Simulation summary

Task: estimate the hybrid DFT (HSE06) result for tetragonal Ga5IrZr (space group P4/mmm, tetragonal).
Answer: bulk modulus 123 GPa

Q: What does PET-MAD-S 1.6 (machine-learned potential) give for orthorhombic SnCaSSe (space group Pmm2, orthorhombic)?
A: The bulk modulus is 46 GPa.